Computed values

When a Si atom (bonded to 4 Si at 2.34 to 2.39 Å; 0.9 Å into the Si from the interface) in a stack of Si(110)–SiO2 interface is calculated with r2SCAN ΔSCF on HSE06 geometries (remark: atoms' shifts narrowly missed their lab check; one small model of the interface; the frozen core made Si's shifts 12% too large in test molecules), the Si 2p XPS peak shift towards higher binding energy from the average position inside the elemental silicon is -0.20 eV.